1. Sr2Mg5In3 (P-4m2), neutral In antisite on the Sr site, pure-element reservoirs, 30-atom supercell: r2SCAN ΔEf 1.5 eV
2. ThTa2O7 (P-1), neutral O vacancy (site 4 of 7), pure-element reservoirs, 40-atom supercell: MACE-MPA-0 (machine-learned potential) ΔEf 5.2 eV